DFT results

Q: What does DFT-r2SCAN give for ZnN₂O₆ (Pa3̄, #205)?
A: The main component Vzz of the EFG tensor at Zn is -1.21 ×10²¹ V/m², the zinc electric field gradient (EFG) asymmetry parameter is 0.00, the magnitude of CQ(Zn) is 3.58 MHz, the highest pure quadrupole resonance frequency of zinc is 1.07 MHz, the main component Vzz of the EFG tensor at N is -0.83 ×10²¹ V/m² and the nitrogen electric field gradient (EFG) asymmetry parameter is 0.00.

Q: What does DFT-r2SCAN give for Sr2AgZn3Si4 (P-4m2)?
A: The main component Vzz of the EFG tensor at Sr is 1.83 ×10²¹ V/m², the strontium electric field gradient (EFG) asymmetry parameter is 0.57, the magnitude of CQ(Sr) is 13.5 MHz, the highest pure quadrupole resonance frequency of strontium is 2.19 MHz, the main component Vzz of the EFG tensor at Ag is -3.22 ×10²¹ V/m² and the silver electric field gradient (EFG) asymmetry parameter is 0.00.

Q: What does r2SCAN+U give for VCa₂O₃ (P3̄m1, #164)?
A: The main component Vzz of the EFG tensor at Ca is -0.91 ×10²¹ V/m², the calcium electric field gradient (EFG) asymmetry parameter is 0.13, the magnitude of CQ(Ca) is 0.902 MHz, the highest pure quadrupole resonance frequency of calcium is 0.193 MHz, the main component Vzz of the EFG tensor at V is 1.03 ×10²¹ V/m² and the vanadium electric field gradient (EFG) asymmetry parameter is 0.24.

Q: What does DFT-r2SCAN give for Zn₆Zr₅Hf (Cmmm, #65)?
A: The main component Vzz of the EFG tensor at Hf is -1.37 ×10²¹ V/m², the hafnium electric field gradient (EFG) asymmetry parameter is 0.19, the magnitude of CQ(Hf) is 112 MHz and the highest pure quadrupole resonance frequency of hafnium is 23.8 MHz.